DFT results

Formula & System & Theory & Remark & Segregation energy at the most favorable site relative to the corresponding bulk RuAl site, negative if segregating [eV] \\
\hline
interstitial C at the Σ3 (112)[1-10] symmetric tilt grain boundary in CsCl-type RuAl & 1.15 solute atoms per nm² & DFT-r2SCAN & not checked against measurements & -1.39 \\